Calculated properties

β-Si₃N₄(0001) surface with 6.0 NH₂ and 6.0 NH groups per nm², surface N atom (bonded to 3 H and Si; donating an H bond to N, donating an H bond to O; level with the adsorbate-free surface's top heavy atom) beside reacted CF3COOH (split into C2F3O2 (with no bond to the surface) and H (on N)), coverage 0.67 per nm²; r2SCAN on r2SCAN+rVV10 geometries (remark: other products may be lower); ground-state QTAIM charge of N -1.55 e; Bader charge on core-ionised N, counting the hole's positive charge -1.43 e
hydroxylated α-Al₂O₃(0001) surface with 15.3 bridging OH groups per nm², N atom (in C6H18N3Zr; bonded to 2 C and Zr; one of 3 alike) of the adsorbed product of the step O-H* + Zr(NMe2)4 → O-Zr(NMe2)3* + HNMe2, coverage 0.73 per nm²; r2SCAN on r2SCAN+rVV10 geometries (remark: the product may have lower forms); ground-state QTAIM charge of N -1.28 e; Bader charge on core-ionised N, counting the hole's positive charge -1.21 e; screening electrons gained by the adsorbate with the core hole (Bader count, which overstates charge transfer) 0.14; range of initial-state N 1s core-level shifts among like atoms (max − min) 0.14 eV
bare AlN (101̄0) substrate, surface N atom (bonded to 3 Al, and to C of the adsorbate; level with the adsorbate-free surface's top heavy atom) beside intact adsorbed HCOOH, coverage 1.08 per nm²; r2SCAN on r2SCAN+rVV10 geometries (remark: at best metastable, as a reacted form is lower); ground-state QTAIM charge of N -1.96 e; Bader charge on core-ionised N, counting the hole's positive charge -1.54 e
wurtzite GaN [P63mc], As on N's site next to F on N's site, charge 0; r²SCAN; 3-atom average of the N net atomic charge (Bader) at 4.4 Å from the defect center -1.60 e
baddeleyite-type hafnium oxide, N in an interstitial position, charge +1, atom: N with 2 O at 1.47 to 1.52 Å and 2 Hf at 2.16 to 2.45 Å, part of the defect; r²SCAN; N Bader charge q (ground state) -0.17 e
(2×1)-reconstructed Si(100) surface with each dimer atom capped by one Cl, N atom (bonded to 2 C, and to Si of the surface) of intact adsorbed imidazole, coverage 0.85 per nm²; r2SCAN on r2SCAN+rVV10 geometries (remark: a bond of the surface opens); ground-state QTAIM charge of N -1.55 e; Bader charge on core-ionised N, counting the hole's positive charge -1.34 e; screening electrons gained by the adsorbate with the core hole (Bader count, which overstates charge transfer) 0.25
bare TiN(100), surface N atom (bonded to 5 Ti, and to Mo of the adsorbate; level with the adsorbate-free surface's top heavy atom) beside the adsorbed product of the step MoO2Cl2 → MoO2Cl* + Cl*, coverage 0.86 per nm²; r2SCAN on r2SCAN+rVV10 geometries (remark: the product may have lower forms); ground-state QTAIM charge of N -1.71 e; Bader charge on core-ionised N, counting the hole's positive charge -1.45 e
bare RuAl (110) substrate, N atom (bonded to 3 H, and to Ru of the surface) of intact adsorbed NH3, coverage 1.00 per nm²; r2SCAN on r2SCAN+rVV10 geometries; ground-state QTAIM charge of N -1.19 e; Bader charge on core-ionised N, counting the hole's positive charge -1.37 e; screening electrons gained by the adsorbate with the core hole (Bader count, which overstates charge transfer) 0.47
0.25 ML O(hcp)/Ru(0001)-(2×2), N atom (in C2H6N; bonded to 2 C, and to 2 Ru of the surface) of the adsorbed product of the step SiMe3(NMe2) → SiMe3* + NMe2*, coverage 0.99 per nm²; r2SCAN on r2SCAN+rVV10 geometries (remark: the product may have lower forms); ground-state QTAIM charge of N -1.04 e; Bader charge on core-ionised N, counting the hole's positive charge -1.12 e; screening electrons gained by the adsorbate with the core hole (Bader count, which overstates charge transfer) 0.68